crystal	symmetry	method	remark	bulk modulus B [GPa]
InAl₅As₆	P31m, trigonal	DFT-r2SCAN	-	73
YCuSTe	P21/c	DFT-r2SCAN	-	66
B1 lutetium monosulfide	-	DFT-r2SCAN	-	111
Ga₃B₂NP₄	R3m, rhombohedral	MACE-MPA-0 (machine-learned potential)	-	83
CoPTe	Pca2₁, orthorhombic	DFT-PBEsol	-	139
ordered Hg₀.₂₅Zn₀.₇₅S₀.₂₅Te₀.₇₅	Amm2, orthorhombic	DFT-PBEsol	-	52
SnNbTaO₆	C2, monoclinic	MACE-MPA-0 (machine-learned potential)	-	92
Pt4BiSb3Se4	Cm	PET-MAD-S 1.6 (machine-learned potential)	-	92
Ta₁₅Pb₂O₃₂	R3̄, rhombohedral	DFT-r2SCAN	doubtful: the cell is unstable against strain in DFT	122
Al₂Rh₃W	P4/mmm, tetragonal	DFT-r2SCAN	-	248
Ga₉Cu₂Ca₃	Immm, orthorhombic	DFT-PBEsol	-	65
BiHgBaRb	F4̄3m, cubic	DFT-PBEsol	-	23
Au₃Pd₂CuCa₆	Cmmm, orthorhombic	DFT-HSE06	-	48
SnInPt₂Ba	P2₁/m, monoclinic	DFT-PBEsol	-	90
CaRhAsF	P4/nmm	PET-MAD-S 1.6 (machine-learned potential)	-	79
Al₁₂CuCo	Cmmm, orthorhombic	PET-OMat-S (machine-learned potential)	-	88